Calculated properties

Within HSE06 hybrid DFT, the Zr_Ga defect in zinc-blende gallium arsenide (charge 0, spin 1/2, about D2 symmetry, nucleus: As with 4 Ga at 2.44 to 2.46 Å, 6.2 Å from the atom with the most spin, mean of 4 alike) is found to have a CQ(⁷⁵As) of -5.12 MHz, a ηQ of 0.12 and a site spin magnetisation (Voronoi-cell integration) of 0.003 electrons.
Within a mean-field microkinetic model on r2SCAN+rVV10//rev-vdW-DF2 (worse than guessing on published processes), thermal ALD of IrSi on Si-terminated IrSi(011) (axes b < a < c) from Ir(CH2CHCH2)3, then SiH2Cl2 (doses: 10 Pa for 2 s then 100 Pa for 10 s, with 5 s purges) (remark: this model missed its lab check; growth from the precursor alone may be false; the model has no sink for the precursor's carbon, so any that stays limits growth; no growth of IrSi; that may be false, as this functional puts deposition too far uphill) is found to have a net Ir growth per cycle at 100 °C of 0.00 atoms/nm² and a net Si growth per cycle at 100 °C of 0.00 atoms/nm².
the reaction Al(C2H5)(EtCp)* → Al(EtCp)* + C2H5* on Al-terminated Ni2Al3(10-11) was studied in r2SCAN+rVV10//rev-vdW-DF2 (remark: the same calculation in rev-vdW-DF2 missed its lab check; an adsorbate's ring lies on the surface, and has nearly left its metal; the barrier may be too low, as DFT didn't follow the whole path; the barrier may be far too high, as the path may not begin at the reactant's lowest pose), where its activation energy (Ea) relative to the adsorbed reactant state equals 0.59 eV.
The recoil ejection of SiBr from the surface of Br-substituted H:Si(100)-(2×1) (0.8 Br/nm² replacing H, originally one H per dimer atom) (kick along the outward normal to the group SiBr as a whole, which has 3 Si-Si bonds to the surface and whose Si lies 2.08 Å below the highest atom, 1.18 nm² cell at 0 K) was studied in PBEsol on r2SCAN geometries (remark: the same calculation in r2SCAN missed its lab check on differences between elements' cohesive energies), where its neutral SiBr removal energy at frozen geometry equals 6.42 eV.
cyclo[CH2CH2CH2CH2CH2CH2] adsorbed on Mo/Si-terminated tetragonal MoSi2(110) was studied in r2SCAN+rVV10//rev-vdW-DF2 (remark: the same calculation in rev-vdW-DF2 missed its lab check on binding energies), where its adsorption Gibbs free energy ΔG_ads(T, p) at T = 200 °C and p = 10 Pa, harmonic approximation equals 0.43 eV, its adsorption Gibbs free energy ΔG_ads(T, p) at T = 300 °C and p = 10 Pa, harmonic approximation equals 0.66 eV and its adsorption Gibbs free energy ΔG_ads(T, p) at T = 400 °C and p = 10 Pa, harmonic approximation equals 0.88 eV.
an isolated Mo adatom on Au(111) under 1.5% biaxial compressive strain was studied in RPBE (remark: the same calculation in r2SCAN+rVV10 missed its lab check on metal adatoms; the adatom is metastable, as it's lower once it enters or rearranges the surface), where its adsorption energy relative to the free atom (negative = bound) equals -1.965 eV.
Sc/P co-substituted Pca2₁ Hf₀.₅Zr₀.₅O₂ (Sc on 9.38% of cation sites, P on 9.38% of cation sites) (stress-free, one quasi-random Hf13Zr13Sc3P3O64 cell, single domain, axis 1 the long one and 3 along the polarization as counted from fluorite) was studied in DFT (PBEsol) (remark: not checked against measurements), where its d33 piezoelectric coefficient equals 2.1 pm/V, its d31 piezoelectric coefficient equals -3.7 pm/V, its d32 piezoelectric coefficient equals -3.5 pm/V, its d15 piezoelectric coefficient equals -1.3 pm/V, its d24 piezoelectric coefficient equals 11.8 pm/V and its d33,f of a substrate-clamped film along the c axis equals -0.50 pm/V.
Within rev-vdW-DF2//r2SCAN+rVV10, the reaction Cl(g) → Cl(surface) on Cl-covered Pd(100) at a coverage of 19.8 Cl atoms/nm², starting from the clean surface (1.21 nm² cell) (remark: r2SCAN+rVV10 missed its lab check; a rebuilt layer, which a real surface needn't reach; its electronic state is in doubt; r2SCAN+rVV10's magnetism here may be an artefact) is found to have an avg. reaction energy, zero to current coverage of -2.51 eV.
Cu(Me-amd) adsorbed on Al-terminated θ-CuAl2(001) precovered with 6.2 C2H5 per nm² (1.46 nm² cell, Me-amd: N,N'-dimethylacetamidinate) was studied in rev-vdW-DF2 (remark: the surface itself rearranges; the layer rearranges into a higher form than its reference, and a lower one may exist; the layer has a lower arrangement that the search missed), where its shortest bond from adsorbate Cu to surface Cu equals 2.38 Å, its shortest Cu-Al distance (adsorbate Cu, surface Al) equals 2.47 Å, its shortest N-Al distance (adsorbate N, surface Al) equals 1.95 Å, its length of the longest C-N bond within the adsorbed species equals 1.46 Å, its C-C bond length of the adsorbed species equals 1.51 Å and its copper–nitrogen bond length in the adsorbate equals 1.91 Å.
The Ti_In defect in cubic ordered In₀.₂₅Al₀.₇₅As (space group P4̄3m, no. 215) (an ordered alloy) was studied in DD-RSH-CAM (remark: this method missed its lab check on levels), where its emission FWHM at 300 K for hole capture in charge state -1 equals 0.22 eV.
an O vacancy–F complex in the interface region of Al₂O₃ on the In-terminated (001) surface of InAs (0.4 Å into the amorphous Al2O3 from interface 1, the upper cation-terminated (001) face of InAs against Al2O3) was studied in HSE06 hybrid DFT (remark: one site in one model), where its total spin magnetic moment (q = -1) equals 0.00 μ_B, its shortest interatomic distance from the F atom to a bonded neighbour, Al, charge state -1 equals 1.701 Å and its net atomic charge on the F atom from IAO population analysis, charge state -1 equals -0.54 e.
the reaction Ir(Me-amd)(CO)2* → Ir(Me-amd)(CO)* + CO* on Ir(111) precovered with 11.2 Al per nm² (1.61 nm² cell, Me-amd: N,N'-dimethylacetamidinate) was studied in rev-vdW-DF2 (remark: this method missed its lab check on clean surfaces' barriers; the barrier may be far too high, as the path may not begin at the reactant's lowest pose; the surface itself rearranges; the search may have missed a lower arrangement of the layer; it binds differently on the clean surface), where its transition-state energy relative to that on the clean surface, both referenced to the gas phase equals 1.03 eV.
The In_Si defect in orthorhombic rhodium silicide (space group Pnma, no. 62) was studied in r2SCAN meta-GGA (remark: not checked against measurements), where its defect formation energy of dissolved In, chemical potentials fixed by bulk In and bulk Si equals 1.86 eV.
the reaction I2* → 2 I* on Ru/Si-terminated CsCl-type RuSi(110) was studied in harmonic transition-state theory on rev-vdW-DF2 (remark: this method missed its lab check on barriers; no saddle, as the path falls straight to the products; a reactant or product has no intact minimum), where its log₁₀(k_−1/s⁻¹), reverse step, per site with θ = 1 for each reacting adsorbate, T = 300 °C equals -5.2.
the aqueous cleavage of the Si-O bond of Si(OH)3-OSi(NH2)3 (a cluster model of silicon oxynitride) by HF with H3O⁺ (3 further explicit waters, etchant at 1 mol/L, its parts already together, an alternative to the lowest path found, associative path) was studied in PBE0-D3(BJ)/SMD//B3LYP-D4 (remark: this method missed its lab check), where its free energy of activation ΔG_act (25 °C, max. rise from reactants or any prior minimum) equals 42.4 kJ mol⁻¹.
Within r2SCAN+rVV10//rev-vdW-DF2, the decomposition of adsorbed WCl₆ to adsorbed WCl₅ and adsorbed Cl on silicon-terminated tetragonal WSi₂(112) with 6.4 preadsorbed chlorine atoms per square nanometer (1.24 nm² cell) (remark: the same calculation in rev-vdW-DF2 missed its lab check on clean surfaces' barriers; the layer has a lower arrangement that the search missed; the barrier may be too high, as the path starts above the reactants' lowest state; the surface itself rearranges; the layer rearranges into a higher form than its reference, and a lower one may exist; may include a further rebuilding of the surface; any barrier to entering the layer is left out) is found to have an Ea,app (from the gas-phase reactant) of -0.58 eV.
Within rev-vdW-DF2//r2SCAN+rVV10, the etch step (*Ge)SiH2F + HF(g) → *GeH + SiH2F2(g) (HF breaking the last Si-Ge back bond) on H-terminated Ge(111) (one H per surface Ge atom) (1.25 nm² cell) (remark: r2SCAN+rVV10 missed its lab check on barriers) is found to have an activation barrier relative to the adsorbed reactants of 1.26 eV, a ΔETS vs. isolated reactants of 0.99 eV and a reverse barrier from the adsorbed products of 2.14 eV.
Within r2SCAN meta-GGA, an O atom (bonded to 1 Ga and 2 Zn; 3.44 Å from the defect) at an O vacancy holding two H (charge +2; as one H on metal and a hydroxyl; the missing O was bonded to 2 Ga and 1 Zn; nearest metals Zn at 1.7 Å, Ga at 1.8 Å, Ga at 3.0 Å, Ga at 3.1 Å and Ga at 3.6 Å) in Ga-Zn-O in the amorphous phase (Ga:Zn at. ratio 1:1) (remark: such values missed their lab check; a learned potential made the glass; includes a lasting rearrangement of the glass) is found to have a ¹⁷O NMR quadrupolar coupling parameter C_Q of 4.12 MHz and an asymmetry parameter η of the electric field gradient tensor of 0.75.
An O atom (bonded to 3 In at 2.08 to 2.12 Å) in In-Ga-O in the amorphous phase (In:Ga at. ratio 3:1) (defect-free, quenched sample 5) was studied in LAK on r2SCAN geometries (remark: such values missed their lab check; a learned potential made the glass), where its ¹⁷O NMR quadrupolar coupling parameter C_Q equals 3.77 MHz.
Within HSE06 ΔSCF on r2SCAN+rVV10 geometries, a C atom (in C4H13N2OZr; bonded to 3 H and N; one of 4 alike) of the adsorbed product of the step O-Zr(NMe2)3* + H2O → O-Zr(NMe2)2(OH)* + HNMe2 (earlier: Zr(NMe2)4 binds at O-H and loses NMe2 as HNMe2) on La₂O₃(0001) (hexagonal, hydroxylated, 10.0 OH/nm²) (coverage 0.83 per nm²) (remark: not checked against measurements; one of several forms of this termination; the surface is metastable, as it has a lower form; the product may have lower forms; a little less sure, as it converged slowly) is found to have a C 1s BE shift relative to the average over 8 C atoms with 3 H and one N neighbor in free Zr(NMe2)4 molecules of -1.74 eV.
Within optB86b-vdW on r2SCAN geometries, Ag diffusing by the vacancy mechanism in hexagonal molybdenum phosphide (space group P6̄m2, no. 187) (on P's site, paired with a vacancy of P) (remark: not checked against measurements) is found to have a binding energy of the solute–vacancy pair (positive values mean binding) of 0.04 eV.
Within r2SCAN molecular dynamics, the recoil ejection of MoCl from the surface of monolayer of MoS2, then modified (S replaced by Cl: 1.4 per nm²) (kick along the outward normal to the group MoCl as a whole with ligands that it shared with its neighbours, which has 5 Mo-S and 2 Cl-Mo bonds to the surface and whose Mo lies 1.77 Å below the highest atom, 1.40 nm² cell at 0 K, one trajectory after a recoil of 15.32 eV) is found to have a peak restoring force F_max on MoCl of 10.52 eV/Å, a Δz(MoCl) at peak force of 0.65 Å, an ejection angle from the surface normal as the MoCl clears the surface of 48 degrees, an in-plane COM kinetic energy of the outgoing MoCl as it escapes the surface of 0.80 eV, an internal kinetic energy E_kin,int of MoCl on clearing the surface of 0.04 eV and an instantaneous kinetic energy of the substrate atoms as the MoCl breaks clear of 2.09 eV.
Within r2SCAN meta-GGA, interstitial O near the interface of amorphous Al2O3 on amorphous SiO2 (5.5 Å into the amorphous Al2O3 from interface 2, bonded to 1 O at charge +2, bonded to 2 Al at charge -2) (remark: one site in one model; a metastable level in HSE06; the defect moves or rebonds away from this site; not converged with the cell's size; its depth differs with its charge; the same calculation in HSE06 missed its lab check) is found to have a Fermi level above the amorphous Al₂O₃ VBM at which charge states -1 and -2 have equal formation energy of 1.10 eV.
Within RPBE//rev-vdW-DF2, the reaction Si3H8* → SiH3SiH2* + SiH3* on Si-terminated NbSi2(10-12) precovered with 5.2 I per nm² (1.53 nm² cell) (remark: not checked against measurements; an adsorbed state may be short-lived; the layer rearranges into a higher form than its reference, and a lower one may exist) is found to have a surface reaction energy ΔE, each adsorbate in its own cell of -0.78 eV.
A C atom (bonded to 3 H and N; one of 6 alike) of intact adsorbed HfCp(NMe2)3 on bare, unpassivated (001) surface of the monoclinic polymorph of HfO₂ (coverage 0.95 per nm²) was studied in PBEsol ΔSCF on r2SCAN+rVV10 geometries (remark: not checked against measurements; the surface is metastable, as it has a lower form; partly dissociated, with a bond stretched by over 18%; a bond of the surface opens), where its C 1s core-level shift relative to C bonded to 3 H and one N in gas-phase CpHf(NMe2)3 equals -0.19 eV.
Within r2SCAN-D4//ωB97X-D3(BJ), the gas-phase dissociation VO(OEt)3 → V(OEt)3 + O (remark: not checked against measurements) is found to have a BDE(0 K) of 6.83 eV.
The band of the bend of OH bonded to Si (mixed with the Si-O stretch of OH bonded to Si; motion of the slab's own bonds; the 3rd highest in wavenumber of 3 such; one mode per cell) at the reacting site after the step O-H* + SiH3(NiPr2) → O-SiH3* + HNiPr2 on amorphous SiO₂ with 4.1 OH/nm² (1.5 nm² cell) was studied in rev-vdW-DF2 (remark: not checked against measurements; one small patch, and a learned potential made the glass; the product may have lower forms), where its IR band intensity per simulation cell (electric field along the surface normal) equals 26 km/mol.
Within ωB97X-D3(BJ), gaseous W(OH)(SH)F4 is found to have a permanent electric dipole moment (μ) of 3.34 D.
Within binary-encounter-Bethe (BEB) theory on G0W0 levels//ωB97X-D3(BJ), gaseous BH(NH3) (name: amminehydridoboron) (remark: not checked against measurements; a ground state's spin is unsure) is found to have a total electron impact ionisation cross-section at 50 eV of 7.03 Å², a total electron impact ionisation cross-section at 70 eV of 7.02 Å², a total electron impact ionisation cross-section at 100 eV of 6.54 Å², a total electron impact ionisation cross-section at 200 eV of 4.91 Å², a total electron impact ionisation cross-section at 500 eV of 2.78 Å² and a total electron impact ionisation cross-section at 1000 eV of 1.67 Å².
Within LAK on r2SCAN geometries, an O atom (bonded to 3 In and 1 Ga at 2.07 to 2.57 Å) in amorphous In-Ga-Zn oxide (In:Ga:Zn = 3:1:1) (defect-free, quenched sample 7) (remark: such values missed their lab check; a learned potential made the glass; the sign means little, as η is near 1) is found to have a ¹⁷O NMR quadrupolar coupling parameter C_Q of -2.94 MHz.
Within HSE06 hybrid DFT, an O vacancy in amorphous In-Ga-Zn oxide (In:Ga:Zn = 10:1:1) (mean over 7 sites with 3 In around the O site) (remark: a learned potential made the glass; not checked against measurements; the RPA puts such levels lower in energy; leaves out sites that trap nothing; some of its traps are shallow in r2SCAN, and may ionise in a larger cell) is found to have a (0/2+) charge transition level below the CBM of -0.42 eV.
The O_N-N_B associate in hexagonal boron nitride (at the measured lattice, charge 0, spin 1/2, about Cs symmetry, nucleus: B with 3 N at 1.44 to 1.45 Å, 3.25 Å from the atom with the most spin) was studied in r2SCAN on HSE06 geometries, where its ¹¹B quadrupolar coupling constant CQ equals 3.75 MHz and its site spin magnetisation (Voronoi-cell integration) equals 0.001 electrons.